1. SiO2(101) surface in the α-cristobalite phase with a silanol number of 4.9 OH/nm² (single silanols), etch step (*O)3SiF + HF(g) → (*O)2SiF2 + *OH (HF breaking the Si-O back bond; biaxially strained by -2%), computational cell spanning 1.57 nm² in the surface plane: HSE06-D3(BJ)//r2SCAN+rVV10 (remark: not checked against measurements) binding energy of the reactant to the surface (negative if bound) -0.63 eV, product energy relative to the separated reactants 0.26 eV, reaction energy ΔE at the best site identified (product minus isolated reactants) -0.31 eV
2. Ge(100)-(2×1) surface with every surface dimer terminated by one Cl per atom, etch step (*Ge)GeCl3 + Br(g) → *Ge• + GeBrCl3(g) (Br• breaking the last Ge-Ge back bond; once the site has reacted with 2 Cl2), simulation cell with a 1.28 nm² cross-section parallel to the surface: r2SCAN+rVV10 (remark: not checked against measurements; includes the strain of a crowded layer; without the halogen atom's spin-orbit coupling) initial-state adsorption energy E_ads (negative values indicate binding) -0.31 eV, ΔE_r from isolated reactants to desorbed products -2.71 eV, reaction energy from the separated reactants to the adsorbed products, before desorption -3.05 eV
3. Si(110) with a monolayer of H (one on each outermost Si atom), etch step (*Si)(*SiH)2Si• + CHF3(g) → (*Si)(*SiH)2SiF + CHF2(g) (the dangling bond taking F from CHF3), computational cell spanning 1.25 nm² in the surface plane: HSE06-D3(BJ)//r2SCAN+rVV10 with a CCSD(T) cluster correction (remark: not checked against measurements) binding energy of the reactant to the surface (negative if bound) -0.15 eV, relative energy of the separated products (separated reactants = 0) -0.30 eV, reaction energy from separated reactants to adsorbed products -0.41 eV, desorption energy of the gas-phase product 0.12 eV
4. β-Si3N4(0001) with 6.0 NH2 and 6.0 NH per nm², reaction N-H* + Al(NMe2)3 → N-Al(NMe2)2* + HNMe2 (first ligand exchange), 1.50 nm² cell: HSE06-D3(BJ)//r2SCAN+rVV10 (remark: not checked against measurements) initial-state adsorption energy ΔE_ads (negative if energetically favourable) -1.46 eV, ΔE from infinitely separated reactants to infinitely separated products -0.44 eV, energy of reaction ΔE_r at the most favourable site studied (reactants and products both separated) -1.16 eV, reaction energy from isolated reactants to adsorbed products (before desorption) -1.95 eV, desorption energy of the gas-phase product 1.51 eV